Simulation summary

N12 run on IrMnTe4 (#10) finished: net magnetization = 0.48 Bohr magnetons per atom
HISS run on Fe2Zn2OSe3 (#21) finished: net magnetization = 0.00 Bohr magnetons per atom